Relaxed structures from a DFT study of Al on Si's site next to interstitial H in Si2N2O (Cmc21)

They can include metastable forms and reference structures, such as a clean host or a free molecule. Learned potentials proposed many of the starting structures, and made any amorphous part.

A periodic cell (AlHN64O32Si63, charge -2), relaxed in DD-r2SCAN (31.1% exact exchange):
161
Lattice="-4.4162 -8.2106 -9.6588 4.4162 8.2106 -9.6588 13.2486 2.7369 0" pbc="T T T"
N 1.945 -0.675 -17.664
N 6.345 2.067 -17.651
N 11.324 2.056 -17.671
O 8.831 1.15 -17.156
O 13.264 3.863 -17.164
Si 1.577 0.827 -16.909
Si 7.269 0.835 -16.904
Si 10.396 0.826 -16.922
Si 11.701 3.554 -16.911
N 2.46 -2.061 -15.252
N 1.95 0.682 -15.252
N 10.767 0.665 -15.271
N 11.323 3.406 -15.269
N 6.907 0.687 -15.236
N 2.475 3.422 -15.249
N 6.377 3.425 -15.239
O 4.43 1.618 -14.798
O -0.011 -1.132 -14.714
O 8.823 -1.137 -14.728
O 8.871 4.318 -14.689
Si 1.555 -0.811 -14.484
Si 7.262 -0.817 -14.485
Si 10.388 -0.815 -14.494
Si 2.87 1.922 -14.497
Si 5.981 1.929 -14.499
Si 11.658 1.913 -14.504
Si 7.313 4.647 -14.473
Si 10.448 4.609 -14.411
N 2.461 -3.415 -12.851
N 11.173 2.084 -12.913
N 6.358 -3.421 -12.827
N 6.876 -0.683 -12.826
N 10.744 -0.67 -12.829
N 1.957 -0.649 -12.845
N 2.579 2.063 -12.832
N 6.308 2.058 -12.823
N 10.842 4.724 -12.769
N 6.926 4.783 -12.809
N 15.184 7.534 -12.826
O 13.325 4.166 -12.583
O 4.415 -1.621 -12.393
O -0.008 -4.332 -12.302
O 8.775 1.117 -12.328
O 4.431 3.945 -12.303
O 8.876 6.573 -12.307
Si -1.577 -4.626 -12.069
Si 1.561 -4.641 -12.07
Si 2.847 -1.908 -12.082
Si 5.958 -1.924 -12.084
Si 7.225 0.817 -12.07
Si 1.533 0.87 -12.1
Si 10.351 0.854 -12.097
Si 2.875 3.566 -12.078
Si 5.979 3.57 -12.068
Si 10.45 6.215 -12.07
Si 7.313 6.287 -12.071
Si 11.969 3.386 -11.999
H 12.96 2.3 -11.526
N 2.554 -2.101 -10.453
N -1.959 -4.777 -10.409
N 1.945 -4.802 -10.413
N 6.925 -4.79 -10.416
N 6.318 -2.066 -10.417
N 6.851 0.666 -10.406
N 10.685 0.706 -10.427
N 1.837 0.758 -10.445
N 2.499 3.448 -10.415
N 6.347 3.407 -10.403
N 11.37 3.421 -10.351
N 6.919 6.147 -10.407
N 10.77 6.148 -10.388
N 11.304 8.887 -10.404
N 15.181 8.903 -10.418
O -0.006 -6.59 -9.9
O 4.434 -3.956 -9.858
O 8.799 -1.151 -9.886
O 4.375 1.609 -9.89
O 8.842 4.322 -9.881
O 4.43 7.065 -9.91
O 13.247 7.095 -9.896
Si -1.57 -6.275 -9.664
Si 1.563 -6.287 -9.659
Si 5.981 -3.574 -9.657
Si 2.871 -3.55 -9.672
Si 7.235 -0.833 -9.653
Si 10.365 -0.794 -9.668
Si 2.788 1.908 -9.679
Si 5.935 1.908 -9.655
Si 7.282 4.638 -9.657
Si 10.419 4.632 -9.656
Si 5.994 7.386 -9.667
Si 11.679 7.385 -9.655
Si 14.815 7.396 -9.672
Si 16.115 10.126 -9.671
Al 1.483 -0.865 -9.638
Si 11.683 1.883 -9.627
O -0.111 -1.446 -9.527
N -1.936 -6.137 -8.002
N 2.488 -3.406 -7.997
N 6.387 -3.419 -8.007
N 6.87 -0.693 -7.989
N 10.747 -0.662 -8
N 6.321 2.048 -7.991
N 2.447 2.078 -7.997
N 11.187 2.1 -7.976
N 6.893 4.79 -7.995
N 10.764 4.814 -7.98
N 11.311 7.544 -7.988
N 15.181 7.541 -8.009
N 2.004 -0.645 -7.897
O 0 -4.334 -7.466
O 13.236 3.848 -7.456
O 4.407 3.885 -7.473
O 8.827 6.62 -7.475
O 4.441 -1.658 -7.445
O 8.786 1.107 -7.443
Si -1.569 -4.629 -7.252
Si 2.838 3.56 -7.252
Si 1.571 -4.629 -7.246
Si 5.994 -1.95 -7.213
Si 2.86 -1.899 -7.227
Si 1.566 0.811 -7.224
Si 7.225 0.802 -7.231
Si 10.36 0.835 -7.231
Si 5.968 3.554 -7.245
Si 11.667 3.557 -7.244
Si 7.265 6.295 -7.246
Si 10.393 6.303 -7.241
N 6.381 -2.097 -5.555
N 6.856 0.654 -5.568
N 10.768 0.682 -5.573
N 2.473 3.424 -5.582
N 6.355 3.401 -5.587
N 11.318 3.42 -5.566
N 10.759 6.16 -5.575
N 2.514 -2.064 -5.547
N 1.907 0.704 -5.536
O 8.833 -1.109 -5.079
O 4.401 1.617 -5.06
O 8.828 4.344 -5.076
O 0.012 -1.148 -5.039
Si 1.583 -0.825 -4.823
Si 7.266 -0.843 -4.811
Si 10.396 -0.821 -4.828
Si 2.837 1.929 -4.818
Si 5.967 1.909 -4.821
Si 11.695 1.915 -4.831
Si 7.259 4.652 -4.839
Si 10.393 4.652 -4.831
N 1.97 -0.682 -3.154
N 2.482 2.074 -3.151
N 6.341 2.055 -3.16
N 11.312 2.058 -3.167
N 6.909 -0.696 -3.149
O 13.261 3.857 -2.667
O 8.824 1.141 -2.65
Si 1.579 0.82 -2.418
Si 7.258 0.811 -2.41
Si 10.389 0.824 -2.421
Si 11.696 3.557 -2.422
N 1.94 0.683 -0.751

A periodic cell (AlHN64O32Si63, charge -2), relaxed in r2SCAN:
161
Lattice="-4.4423 -8.2515 -9.7119 4.4423 8.2515 -9.7119 13.327 2.7505 0" pbc="T T T"
N 1.948 -0.681 -17.758
N 11.399 2.064 -17.763
N 6.376 2.075 -17.745
O 8.884 1.172 -17.257
O 13.341 3.9 -17.265
Si 1.584 0.833 -17
Si 7.314 0.839 -16.996
Si 10.456 0.831 -17.012
Si 11.77 3.574 -17.001
N 2.484 -2.07 -15.333
N 1.954 0.688 -15.333
N 6.954 0.692 -15.317
N 10.823 0.67 -15.35
N 2.498 3.441 -15.328
N 6.407 3.444 -15.32
N 11.397 3.424 -15.347
O 4.455 1.609 -14.887
O -0.009 -1.155 -14.807
O 8.875 -1.161 -14.818
O 8.922 4.322 -14.78
Si 1.564 -0.816 -14.563
Si 7.307 -0.824 -14.564
Si 10.448 -0.822 -14.572
Si 2.889 1.93 -14.572
Si 6.014 1.936 -14.578
Si 11.731 1.92 -14.58
Si 7.357 4.668 -14.552
Si 10.506 4.631 -14.489
N 11.259 2.089 -12.974
N 2.483 -3.433 -12.918
N 6.388 -3.44 -12.893
N 1.962 -0.652 -12.913
N 6.926 -0.689 -12.893
N 10.798 -0.677 -12.895
N 2.601 2.069 -12.896
N 6.339 2.066 -12.89
N 6.973 4.805 -12.877
N 15.266 7.569 -12.892
N 10.897 4.745 -12.836
O 13.403 4.226 -12.666
O 4.441 -1.61 -12.47
O -0.009 -4.336 -12.379
O 8.829 1.144 -12.409
O 4.457 3.981 -12.38
O 8.928 6.624 -12.382
Si 1.53 0.876 -12.163
Si 10.412 0.86 -12.16
Si 1.568 -4.662 -12.136
Si -1.585 -4.648 -12.134
Si 2.865 -1.914 -12.147
Si 5.991 -1.931 -12.149
Si 7.272 0.823 -12.136
Si 12.052 3.414 -12.066
Si 2.893 3.583 -12.143
Si 6.012 3.589 -12.134
Si 10.509 6.247 -12.136
Si 7.357 6.319 -12.136
H 13.075 2.351 -11.596
N -1.962 -4.799 -10.462
N 1.949 -4.824 -10.468
N 6.973 -4.812 -10.469
N 2.576 -2.106 -10.506
N 6.346 -2.075 -10.47
N 6.903 0.672 -10.461
N 10.733 0.712 -10.478
N 1.841 0.765 -10.498
N 6.377 3.425 -10.457
N 2.524 3.468 -10.468
N 6.966 6.179 -10.461
N 11.378 8.933 -10.458
N 15.263 8.949 -10.471
N 11.445 3.436 -10.407
N 10.828 6.178 -10.443
O -0.006 -6.641 -9.962
O 4.403 1.598 -9.952
O 4.456 7.083 -9.972
O 13.327 7.111 -9.959
O 4.459 -3.993 -9.921
O 8.85 -1.179 -9.947
O 8.894 4.326 -9.945
Si -1.577 -6.309 -9.715
Si 1.571 -6.321 -9.711
Si 2.889 -3.568 -9.725
Si 6.013 -3.593 -9.708
Al 1.486 -0.87 -9.694
Si 7.279 -0.839 -9.705
Si 10.422 -0.802 -9.719
Si 2.807 1.915 -9.731
Si 5.97 1.915 -9.707
Si 11.749 1.888 -9.677
Si 7.327 4.659 -9.709
Si 10.479 4.65 -9.709
Si 6.027 7.421 -9.719
Si 11.75 7.419 -9.707
Si 14.902 7.43 -9.723
Si 16.211 10.174 -9.722
O -0.116 -1.473 -9.609
N -1.941 -6.17 -8.043
N 2.509 -3.425 -8.039
N 6.414 -3.438 -8.046
N 6.917 -0.698 -8.03
N 10.803 -0.669 -8.039
N 2.471 2.085 -8.037
N 6.352 2.056 -8.033
N 11.267 2.106 -8.014
N 6.942 4.811 -8.036
N 10.819 4.834 -8.021
N 11.386 7.578 -8.029
N 15.263 7.575 -8.049
N 1.998 -0.654 -7.939
O 0 -4.339 -7.516
O 4.464 -1.643 -7.497
O 8.839 1.132 -7.494
O 4.433 3.922 -7.523
O 13.315 3.888 -7.505
O 8.88 6.67 -7.526
Si -1.577 -4.652 -7.29
Si 1.579 -4.651 -7.285
Si 6.024 -1.957 -7.252
Si 2.875 -1.906 -7.267
Si 1.573 0.817 -7.263
Si 7.271 0.808 -7.27
Si 10.42 0.839 -7.268
Si 2.857 3.578 -7.29
Si 6.001 3.574 -7.284
Si 11.738 3.577 -7.281
Si 7.31 6.327 -7.285
Si 10.453 6.335 -7.281
N 2.535 -2.073 -5.575
N 6.409 -2.104 -5.583
N 1.911 0.709 -5.564
N 6.905 0.66 -5.596
N 10.823 0.687 -5.599
N 2.496 3.442 -5.609
N 6.384 3.42 -5.615
N 11.393 3.439 -5.593
N 10.815 6.191 -5.603
O 0.011 -1.171 -5.075
O 8.885 -1.132 -5.117
O 4.427 1.606 -5.097
O 8.88 4.347 -5.111
Si 10.455 -0.828 -4.852
Si 11.765 1.922 -4.855
Si 7.303 4.674 -4.865
Si 10.453 4.673 -4.855
Si 1.59 -0.831 -4.848
Si 7.311 -0.849 -4.837
Si 2.856 1.936 -4.843
Si 6.001 1.916 -4.847
N 1.973 -0.688 -3.169
N 6.957 -0.701 -3.164
N 2.505 2.082 -3.165
N 6.371 2.064 -3.175
N 11.387 2.066 -3.18
O 8.876 1.164 -2.673
O 13.339 3.894 -2.689
Si 1.586 0.825 -2.43
Si 7.302 0.817 -2.423
Si 10.449 0.829 -2.432
Si 11.766 3.576 -2.433
N 1.944 0.688 -0.752

A periodic cell (AlHN64O32Si63, charge +1, net moment 1 μB), relaxed in HSEsol:
161
Lattice="-4.4282 -8.2274 -9.672 4.4282 8.2274 -9.672 13.2845 2.7425 0" pbc="T T T"
N 1.933 -0.676 -17.668
N 6.366 2.058 -17.678
N 11.339 2.064 -17.664
O 8.853 1.135 -17.188
O 13.273 3.888 -17.137
Si 1.559 0.828 -16.914
Si 7.29 0.823 -16.931
Si 10.412 0.813 -16.942
Si 11.702 3.577 -16.923
N 2.499 -2.065 -15.257
N 6.938 0.681 -15.26
N 10.78 0.662 -15.263
N 6.347 3.428 -15.262
N 1.95 0.685 -15.25
N 2.502 3.42 -15.25
N 11.318 3.419 -15.242
O 8.825 4.342 -14.866
O 8.856 -1.163 -14.762
O 0.016 -1.146 -14.769
O 4.45 1.575 -14.795
Si 11.733 1.897 -14.596
Si 10.418 -0.856 -14.515
Si 1.592 -0.819 -14.509
Si 7.295 -0.823 -14.506
Si 2.897 1.916 -14.51
Si 6.003 1.919 -14.521
Si 7.278 4.668 -14.529
Si 10.367 4.689 -14.541
N 6.38 2.074 -12.853
N 10.637 4.844 -12.884
N 2.489 -3.424 -12.841
N 6.365 -3.415 -12.832
N 1.936 -0.686 -12.837
N 6.943 -0.67 -12.835
N 10.769 -0.731 -12.832
N 11.529 1.906 -12.818
N 2.597 2.059 -12.835
N 6.963 4.812 -12.848
N 15.23 7.537 -12.825
H 12.44 1.517 -12.527
O 8.89 1.203 -12.361
O -0.005 -4.324 -12.33
O 4.433 -1.585 -12.331
O 4.462 3.939 -12.336
O 13.396 3.976 -12.301
O 8.821 6.744 -12.255
Si -1.56 -4.698 -12.083
Si 1.567 -4.664 -12.09
Si 2.87 -1.923 -12.091
Si 6.001 -1.907 -12.088
Si 10.396 0.742 -12.074
Si 1.64 0.849 -12.089
Si 7.304 0.844 -12.101
Si 2.905 3.576 -12.086
Si 6.018 3.583 -12.102
Al 11.755 3.689 -12.13
Si 7.271 6.327 -12.085
Si 10.373 6.332 -12.108
N -1.935 -4.816 -10.415
N 1.937 -4.817 -10.424
N 6.909 -4.805 -10.416
N 2.47 -2.076 -10.429
N 6.369 -2.056 -10.422
N 2.007 0.672 -10.424
N 6.954 0.693 -10.433
N 10.811 0.666 -10.414
N 2.522 3.42 -10.419
N 6.38 3.418 -10.434
N 10.823 6.135 -10.434
N 6.886 6.16 -10.421
N 11.342 8.891 -10.424
N 15.217 8.904 -10.413
N 11.253 3.383 -10.347
O -0.001 -1.056 -9.965
O -0.002 -6.642 -9.913
O 4.422 -3.878 -9.925
O 8.86 -1.143 -9.928
O 4.46 1.592 -9.904
O 8.837 4.343 -9.919
O 4.415 7.086 -9.902
O 13.296 7.061 -9.914
Si -1.566 -6.327 -9.662
Si 1.564 -6.321 -9.672
Si 2.856 -3.576 -9.672
Si 5.987 -3.563 -9.674
Si 1.596 -0.81 -9.68
Si 7.292 -0.819 -9.679
Si 2.898 1.918 -9.664
Si 6.02 1.92 -9.673
Si 7.257 4.666 -9.671
Si 5.979 7.404 -9.662
Si 11.737 7.396 -9.672
Si 14.865 7.389 -9.674
Si 16.135 10.146 -9.665
Si 10.418 -0.859 -9.646
Si 11.732 1.858 -9.6
Si 10.362 4.71 -9.615
N -1.948 -6.167 -8
N 2.483 -3.423 -8.008
N 6.358 -3.416 -8.007
N 1.919 -0.684 -8.008
N 6.917 -0.668 -8.018
N 10.794 -0.687 -7.991
N 11.372 2.032 -7.955
N 2.497 2.057 -8.002
N 6.389 2.072 -8.008
N 6.912 4.81 -8.003
N 10.787 4.802 -7.976
N 11.347 7.54 -8.006
N 15.229 7.538 -8.004
O -0.004 -4.344 -7.517
O 4.416 -1.585 -7.517
O 8.865 1.145 -7.506
O 4.433 3.882 -7.499
O 13.278 3.894 -7.512
O 8.857 6.623 -7.509
Si 1.561 -4.662 -7.26
Si 2.854 -1.917 -7.259
Si 5.984 -1.901 -7.273
Si 1.563 0.826 -7.257
Si 7.297 0.829 -7.254
Si 2.87 3.56 -7.252
Si 7.287 6.313 -7.253
Si -1.561 -4.669 -7.244
Si 10.415 0.805 -7.218
Si 5.998 3.566 -7.25
Si 11.723 3.561 -7.225
Si 10.419 6.323 -7.232
N 2.473 -2.054 -5.595
N 6.362 -2.051 -5.614
N 1.926 0.678 -5.589
N 6.931 0.679 -5.588
N 10.778 0.669 -5.559
N 2.501 3.411 -5.583
N 6.365 3.419 -5.584
N 11.341 3.421 -5.57
N 10.787 6.17 -5.571
O 8.857 -1.168 -5.069
O -0.018 -1.149 -5.095
O 4.433 1.582 -5.088
O 8.856 4.335 -5.08
Si 1.544 -0.826 -4.841
Si 7.291 -0.832 -4.84
Si 10.42 -0.843 -4.815
Si 2.869 1.898 -4.837
Si 5.997 1.91 -4.837
Si 11.707 1.91 -4.82
Si 7.291 4.654 -4.835
Si 10.416 4.661 -4.822
N 1.899 -0.688 -3.171
N 6.907 -0.682 -3.174
N 2.502 2.037 -3.166
N 6.362 2.059 -3.168
N 11.342 2.062 -3.155
O 8.855 1.132 -2.662
O 13.277 3.904 -2.654
Si 1.552 0.817 -2.414
Si 7.288 0.819 -2.421
Si 10.42 0.818 -2.409
Si 11.713 3.57 -2.409
N 1.932 0.674 -0.748

A periodic cell (AlHN64O32Si63), relaxed in HSEsol:
161
Lattice="-4.4282 -8.2274 -9.672 4.4282 8.2274 -9.672 13.2845 2.7425 0" pbc="T T T"
N 1.923 -0.68 -17.668
N 6.371 2.062 -17.677
N 11.337 2.064 -17.667
O 8.855 1.136 -17.181
O 13.273 3.888 -17.133
Si 1.559 0.825 -16.912
Si 7.289 0.819 -16.932
Si 10.415 0.813 -16.936
Si 11.701 3.575 -16.919
N 2.491 -2.068 -15.256
N 1.958 0.682 -15.251
N 6.939 0.685 -15.259
N 10.788 0.666 -15.26
N 6.357 3.431 -15.261
N 2.499 3.417 -15.249
N 11.314 3.417 -15.245
O 8.836 4.351 -14.852
O 8.856 -1.157 -14.764
O 0.016 -1.143 -14.767
O 4.453 1.584 -14.796
Si 11.733 1.906 -14.576
Si 1.591 -0.819 -14.505
Si 7.293 -0.823 -14.51
Si 10.418 -0.849 -14.509
Si 2.898 1.916 -14.507
Si 6.008 1.923 -14.519
Si 7.288 4.672 -14.526
Si 10.384 4.69 -14.52
N 10.664 4.848 -12.876
N 2.491 -3.425 -12.838
N 6.371 -3.416 -12.837
N 1.952 -0.69 -12.839
N 6.945 -0.669 -12.837
N 10.765 -0.728 -12.828
N 11.524 1.909 -12.812
N 2.608 2.054 -12.83
N 6.378 2.075 -12.85
N 6.958 4.813 -12.847
N 15.232 7.535 -12.828
H 12.435 1.527 -12.514
O 8.888 1.199 -12.369
O 13.399 3.95 -12.418
O -0.006 -4.328 -12.333
O 4.441 -1.592 -12.334
O 4.461 3.942 -12.326
O 8.82 6.74 -12.281
Si -1.564 -4.692 -12.08
Si 1.565 -4.662 -12.089
Si 2.877 -1.923 -12.088
Si 6.008 -1.909 -12.091
Si 1.623 0.846 -12.103
Si 7.308 0.845 -12.101
Si 10.399 0.753 -12.053
Si 2.904 3.573 -12.084
Si 6.02 3.585 -12.094
Si 7.276 6.327 -12.083
Si 10.375 6.325 -12.094
Al 11.767 3.697 -12.048
N -1.935 -4.824 -10.414
N 1.935 -4.812 -10.422
N 6.906 -4.807 -10.42
N 2.487 -2.068 -10.426
N 6.374 -2.058 -10.424
N 1.969 0.672 -10.428
N 6.949 0.69 -10.433
N 10.808 0.657 -10.407
N 2.512 3.418 -10.42
N 6.382 3.42 -10.428
N 6.884 6.158 -10.422
N 10.795 6.153 -10.427
N 11.349 8.9 -10.422
N 15.216 8.902 -10.416
N 11.336 3.414 -10.322
O 0.001 -6.643 -9.907
O 4.424 -3.882 -9.921
O -0.006 -1.154 -9.947
O 8.865 -1.152 -9.92
O 4.449 1.592 -9.907
O 8.845 4.365 -9.902
O 4.412 7.088 -9.906
O 13.287 7.069 -9.908
Si -1.565 -6.329 -9.662
Si 1.568 -6.32 -9.671
Si 2.856 -3.57 -9.673
Si 5.989 -3.564 -9.675
Si 1.561 -0.824 -9.684
Si 7.3 -0.821 -9.678
Si 10.431 -0.847 -9.652
Si 2.88 1.909 -9.67
Si 6.014 1.92 -9.675
Si 7.284 4.666 -9.667
Si 5.978 7.398 -9.663
Si 11.716 7.387 -9.676
Si 14.854 7.388 -9.674
Si 16.132 10.144 -9.667
Si 11.714 1.927 -9.638
Si 10.418 4.652 -9.647
N -1.946 -6.172 -7.998
N 2.482 -3.42 -8.008
N 6.361 -3.416 -8.009
N 1.919 -0.68 -8.012
N 6.914 -0.669 -8.019
N 10.791 -0.695 -7.988
N 11.372 2.034 -7.962
N 2.492 2.056 -8.005
N 6.384 2.069 -8.007
N 6.909 4.812 -8.001
N 10.769 4.806 -7.972
N 11.341 7.543 -8.005
N 15.229 7.54 -8.004
O -0.003 -4.35 -7.507
O 4.417 -1.588 -7.515
O 8.865 1.136 -7.5
O 4.43 3.879 -7.495
O 13.275 3.901 -7.492
O 8.847 6.649 -7.491
Si 1.564 -4.661 -7.258
Si 2.852 -1.911 -7.262
Si 5.985 -1.904 -7.27
Si 1.554 0.825 -7.258
Si 7.298 0.827 -7.254
Si 2.866 3.558 -7.254
Si 5.998 3.567 -7.252
Si 7.285 6.313 -7.251
Si -1.564 -4.671 -7.244
Si 10.426 0.811 -7.232
Si 11.71 3.566 -7.245
Si 10.41 6.314 -7.243
N 2.475 -2.053 -5.595
N 6.367 -2.052 -5.614
N 1.931 0.677 -5.589
N 6.927 0.679 -5.588
N 10.781 0.669 -5.565
N 2.497 3.412 -5.583
N 6.367 3.419 -5.584
N 11.341 3.422 -5.575
N 10.783 6.174 -5.573
O 8.855 -1.161 -5.066
O -0.016 -1.148 -5.091
O 4.432 1.588 -5.085
O 8.856 4.337 -5.073
Si 1.547 -0.825 -4.84
Si 7.288 -0.832 -4.834
Si 10.42 -0.84 -4.819
Si 2.866 1.901 -4.837
Si 5.999 1.911 -4.836
Si 11.707 1.914 -4.83
Si 7.291 4.655 -4.834
Si 10.421 4.662 -4.831
N 1.899 -0.688 -3.17
N 6.9 -0.676 -3.172
N 2.5 2.039 -3.166
N 6.364 2.063 -3.167
N 11.343 2.061 -3.16
O 8.856 1.133 -2.665
O 13.278 3.902 -2.65
Si 1.555 0.816 -2.413
Si 7.287 0.819 -2.419
Si 10.421 0.816 -2.413
Si 11.714 3.567 -2.414
N 1.934 0.67 -0.747

A periodic cell (AlHN64O32Si63, charge -2), relaxed in HSEsol:
161
Lattice="-4.4282 -8.2274 -9.672 4.4282 8.2274 -9.672 13.2845 2.7425 0" pbc="T T T"
N 1.95 -0.676 -17.688
N 6.362 2.071 -17.674
N 11.354 2.061 -17.692
O 8.855 1.155 -17.18
O 13.3 3.874 -17.189
Si 1.581 0.829 -16.932
Si 7.289 0.836 -16.926
Si 10.423 0.828 -16.942
Si 11.733 3.562 -16.932
N 2.468 -2.067 -15.272
N 1.957 0.682 -15.273
N 6.924 0.687 -15.256
N 10.796 0.667 -15.288
N 2.48 3.426 -15.267
N 6.395 3.43 -15.259
N 11.353 3.412 -15.286
O 8.847 -1.142 -14.751
O 4.44 1.619 -14.817
O -0.008 -1.139 -14.748
O 8.894 4.323 -14.71
Si 1.56 -0.814 -14.506
Si 7.283 -0.82 -14.504
Si 10.416 -0.817 -14.512
Si 2.877 1.924 -14.511
Si 5.996 1.932 -14.518
Si 11.696 1.916 -14.521
Si 7.332 4.655 -14.492
Si 10.474 4.618 -14.429
N 2.469 -3.421 -12.868
N 1.958 -0.651 -12.862
N 11.226 2.086 -12.919
N 6.375 -3.427 -12.843
N 6.897 -0.684 -12.842
N 10.774 -0.671 -12.844
N 2.58 2.062 -12.844
N 6.328 2.062 -12.839
N 10.869 4.731 -12.782
N 6.941 4.794 -12.826
N 15.225 7.549 -12.841
O 13.355 4.203 -12.622
O 4.426 -1.62 -12.415
O 8.804 1.127 -12.354
O -0.008 -4.338 -12.322
O 4.441 3.951 -12.325
O 8.899 6.588 -12.327
Si 1.565 -4.65 -12.086
Si -1.58 -4.635 -12.085
Si 2.854 -1.91 -12.099
Si 5.973 -1.926 -12.101
Si 7.25 0.82 -12.087
Si 1.516 0.867 -12.114
Si 10.384 0.857 -12.111
Si 2.881 3.568 -12.094
Si 5.993 3.576 -12.085
Si 10.476 6.227 -12.086
Si 7.331 6.299 -12.087
Si 12.009 3.409 -12.018
H 13.045 2.343 -11.534
N 2.559 -2.103 -10.466
N 1.838 0.761 -10.456
N -1.964 -4.787 -10.422
N 1.951 -4.813 -10.427
N 6.943 -4.8 -10.429
N 6.333 -2.07 -10.43
N 6.874 0.668 -10.42
N 10.708 0.708 -10.437
N 6.363 3.413 -10.416
N 11.403 3.426 -10.368
N 2.507 3.455 -10.426
N 6.936 6.159 -10.42
N 10.799 6.159 -10.401
N 11.334 8.904 -10.417
N 15.222 8.921 -10.43
O -0.006 -6.607 -9.917
O 4.445 -3.967 -9.873
O 8.822 -1.161 -9.9
O 4.388 1.607 -9.906
O 8.865 4.327 -9.899
O 4.441 7.077 -9.926
O 13.284 7.106 -9.912
Si -1.573 -6.289 -9.677
Si 1.566 -6.301 -9.671
Si 2.879 -3.556 -9.685
Si 5.995 -3.581 -9.669
Al 1.48 -0.866 -9.655
Si 7.255 -0.835 -9.666
Si 10.39 -0.797 -9.68
Si 2.797 1.91 -9.692
Si 5.951 1.911 -9.668
Si 7.302 4.647 -9.671
Si 10.446 4.639 -9.669
Si 6.009 7.4 -9.68
Si 11.711 7.399 -9.667
Si 14.855 7.41 -9.684
Si 16.158 10.146 -9.683
O -0.115 -1.46 -9.554
Si 11.713 1.885 -9.64
N -1.942 -6.149 -8.012
N 2.493 -3.413 -8.008
N 6.404 -3.425 -8.016
N 6.886 -0.693 -7.998
N 10.776 -0.664 -8.008
N 2.455 2.082 -8.006
N 6.339 2.052 -8.002
N 11.22 2.104 -7.987
N 6.912 4.8 -8.006
N 10.793 4.823 -7.991
N 11.342 7.559 -7.998
N 15.223 7.557 -8.018
N 2.002 -0.649 -7.91
O -0.001 -4.341 -7.478
O 4.45 -1.657 -7.459
O 8.81 1.112 -7.456
O 4.419 3.896 -7.486
O 13.272 3.862 -7.469
O 8.852 6.637 -7.49
Si -1.573 -4.64 -7.26
Si 1.575 -4.639 -7.255
Si 2.847 3.568 -7.261
Si 5.984 3.562 -7.255
Si 11.7 3.565 -7.253
Si 7.286 6.307 -7.257
Si 10.421 6.316 -7.251
Si 6.007 -1.953 -7.222
Si 2.865 -1.903 -7.238
Si 1.569 0.814 -7.235
Si 7.246 0.805 -7.241
Si 10.388 0.835 -7.24
N 2.52 -2.07 -5.555
N 6.397 -2.102 -5.561
N 6.874 0.654 -5.575
N 10.798 0.681 -5.579
N 2.48 3.431 -5.588
N 6.373 3.407 -5.594
N 11.349 3.426 -5.573
N 10.789 6.171 -5.582
N 1.912 0.705 -5.543
O 8.856 -1.114 -5.089
O 4.413 1.618 -5.07
O 8.853 4.348 -5.086
O 0.012 -1.154 -5.048
Si 1.586 -0.827 -4.83
Si 7.286 -0.845 -4.817
Si 10.423 -0.824 -4.833
Si 2.846 1.933 -4.824
Si 5.982 1.912 -4.827
Si 11.727 1.918 -4.836
Si 7.28 4.661 -4.846
Si 10.421 4.661 -4.837
N 1.975 -0.682 -3.159
N 6.926 -0.698 -3.152
N 2.488 2.08 -3.155
N 6.359 2.06 -3.164
N 11.342 2.063 -3.17
O 8.848 1.144 -2.656
O 13.297 3.867 -2.673
Si 1.582 0.822 -2.421
Si 7.278 0.813 -2.413
Si 10.417 0.824 -2.423
Si 11.727 3.564 -2.425
N 1.946 0.684 -0.752
